First-principles data

B4 MgO | r2SCAN meta-GGA | bulk modulus 121 GPa [experimental value: MgO (periclase, Fm-3m): bulk modulus = 159.9 GPa (single crystal, 298 K, isothermal, ultrasonic interferometry)]
Co3Ru3Al5Ge (Cmmm), 2 + 2 superlattice | MACE-MPA-0 (machine-learned potential) | bulk modulus 198 GPa
V2Ru2CoNiPt2 (Pmmm), (1+1) SL | MACE-MPA-0 (machine-learned potential) | bulk modulus 246 GPa
Pt2B (P4/mmm) | MACE-MPA-0 (machine-learned potential) | bulk modulus 265 GPa
rock-salt InSb (Fm-3m) | MACE-MPA-0 (machine-learned potential) | bulk modulus 46 GPa [experimental value: InSb (zincblende, F-43m): bulk modulus = 47 GPa]
InGaAs2 (P3m1), 3 + 3 superlattice | MACE-MPA-0+D3(BJ) (machine-learned potential) | bulk modulus 60 GPa
Rb2Pt3Se4 (Fmmm) | PET-OMat-S (machine-learned potential) | bulk modulus 19 GPa
Fe2CoPdNi4 (P4/mmm), (1+1) SL | EAM (force field) | bulk modulus 152 GPa